one Cl atom replacing one O atom in amorphous Ga-Zn oxide (Ga:Zn atomic ratio 2:1), at an O site originally bonded to Ga at 1.82 Å, Ga at 1.84 Å, Zn at 1.95 Å
functional: HISS
remark: a learned potential made the glass; not checked against measurements; one site in one model
reaction energy of filling the O vacancy (negative if favourable) (from ½Cl2, charge 0 when empty and +1 when filled, Fermi level at the conduction band minimum): -1.27 eV
reaction energy of filling the O vacancy (negative if favourable) (from ½Cl2, charge +2 when empty and +1 when filled, Fermi level at the conduction band minimum): -2.93 eV